DFT results

- CaTi2O4-type magnesium aluminate, point defect P(O) (next to 2 Al and 2 Mg), 1/40 substitution: DFT-LDA (remark: doubtful: it includes the strain energy of another functional's geometry) substitution energy 10.49 eV
- Sc5Se4 (space group I4/m), Br substituting for Se, 1 in 12: rev-vdW-DF2 (remark: doubtful: it includes the strain energy of another functional's geometry) substitution energy 1.13 eV
- tetrataenite (NiFe), vanadium substituting for Fe, 1/16 substitution: r²SCAN (remark: doubtful) substitution energy -0.14 eV
- TiTaCr4 (space group F-43m), point defect Mn(Ti), 1/4 substitution: SevenNet-l3i5 (machine-learned potential) substitution energy 1.08 eV